With ωB97M-V/SMD//B3LYP-D4, we obtain for the third transition state in the aqueous cleavage of the Si-N bond of Si(NH2)3-NHSiH3 (a cluster model of silicon nitride) by HF with HCl (3 further explicit waters, etchant at 1 mol/L, its parts already together, associative path; at this point: 2 H transfers) a Wiberg bond index of the Si–N bond to the leaving group of 0.67, an IAO partial charge of the central Si of 1.76 e and a charge of the departing N atom in the intrinsic atomic orbital basis of -1.20 e.